Calculated properties

| Compound | System | Theory | Remark | Result |
|---|---|---|---|---|
| amorphous InGaZnO4 (cooled at 270 K/ps) | O atom (bonded to 2 Ga and 1 Zn at 1.82 to 1.99 Å), defect-free, quenched sample 4 | HSE06 on r²SCAN geometries | such values missed their lab check; a learned potential made the glass | ¹⁷O quadrupolar coupling constant C_Q 5.65 MHz |
| a-Ga-Zn-O (cation ratio Ga:Zn = 2:1) | O atom (bonded to 2 Ga and 1 Zn; 3.88 Å from the defect) at interstitial H (charge +1; as a hydroxyl; nearest metals Ga at 2.4 Å, Ga at 2.5 Å, Zn at 2.8 Å, Zn at 2.9 Å and Zn at 3.3 Å) | LAK on r²SCAN geometries | such values missed their lab check; a learned potential made the glass; includes a lasting rearrangement of the glass | ¹⁷O quadrupolar coupling constant C_Q 5.02 MHz |
| amorphous In-Zn oxide (In:Zn = 5:1) | O atom (bonded to 3 In and 1 Zn; to 4 In without the defect; 3.56 Å from the defect) at interstitial H (charge -1; as a hydroxyl; nearest metals In at 2.7 Å, In at 2.8 Å, In at 2.8 Å, In at 2.8 Å and In at 2.9 Å) | LAK on r²SCAN geometries | such values missed their lab check; a learned potential made the glass; metals trap two of the electrons, and in HSE06 such forms are almost never as stable as charge +1; includes a lasting rearrangement of the glass | ¹⁷O quadrupolar coupling constant C_Q -1.39 MHz |
| a-In-Zn-O (cation ratio In:Zn = 1:2) | O atom (of a hydroxyl; neighbours Zn at 2.04 Å (which has 4 O), In at 2.17 Å (6 O), In at 2.24 Å (5 O); H at 0.979 Å; 0.98 Å from the defect) at interstitial H (charge +1; as a hydroxyl; nearest metals Zn at 2.5 Å, In at 2.5 Å, In at 2.7 Å, In at 2.7 Å and In at 2.8 Å) | HSE06 on r²SCAN geometries | such values missed their lab check; a learned potential made the glass | ¹⁷O quadrupolar coupling constant C_Q -5.79 MHz; electric-field-gradient (EFG) asymmetry η 0.39 |
| In2O3 with an amorphous structure | O atom (bonded to 3 In; 1.91 Å from the defect) at interstitial H (charge +1; as a hydroxyl; nearest metals In at 2.9 Å, In at 2.9 Å, In at 2.9 Å, In at 3.1 Å and In at 3.1 Å) | r²SCAN | such values missed their lab check; a learned potential made the glass | ¹⁷O quadrupolar coupling constant C_Q 3.21 MHz; electric-field-gradient (EFG) asymmetry η 0.71 |
| non-crystalline In–Ga–Zn oxide with [In]:[Ga]:[Zn] = 2:1:1 | O atom (of a hydroxyl; neighbours Zn at 1.94 Å (which has 4 O), Zn at 2.10 Å (5 O), In at 2.21 Å (5 O); H at 1.060 Å; 1.06 Å from the defect) at interstitial H (charge -1; as a hydroxyl; nearest metals Zn at 2.1 Å, Zn at 2.3 Å, Ga at 2.3 Å, In at 2.7 Å and In at 3.0 Å) | HSE06 on r²SCAN geometries | such values missed their lab check; a learned potential made the glass; it may ionize in a larger cell; metals trap two of the electrons, and in HSE06 such forms are almost never as stable as charge +1 | ¹⁷O quadrupolar coupling constant C_Q 2.08 MHz; electric-field-gradient (EFG) asymmetry η 0.48 |
| a-Ga-Zn-O (cation ratio Ga:Zn = 5:1) | O atom (bonded to 2 Ga and 1 Zn; 3.22 Å from the defect) at an O vacancy (charge 0; the missing O was bonded to 2 Ga and 2 Zn; nearest metals Ga at 1.5 Å, Ga at 1.7 Å, Zn at 2.5 Å, Zn at 2.6 Å and Ga at 3.3 Å) | HSE06 on r²SCAN geometries | such values missed their lab check; a learned potential made the glass | ¹⁷O quadrupolar coupling constant C_Q 5.42 MHz |
| non-crystalline In–Ga–Zn oxide with [In]:[Ga]:[Zn] = 3:1:2 | O atom (bonded to 2 In and 1 Zn; 3.20 Å from the defect) at an O vacancy (charge 0; the missing O was bonded to 4 In; nearest metals In at 1.7 Å, In at 2.1 Å, In at 2.2 Å, In at 2.4 Å and Ga at 3.4 Å) | LAK on r²SCAN geometries | such values missed their lab check; a learned potential made the glass; includes a lasting rearrangement of the glass | ¹⁷O quadrupolar coupling constant C_Q 5.35 MHz |